Computed values

r²SCAN+rVV10 run on francium rubidium hydride Fr5RbH6 [No. 12] finished: m_e* = 0.41 m0
r²SCAN+U+rVV10 run on silver chromium tin chloride AgCrSnCl6 [No. 149] finished: m_e* = 1.90 m0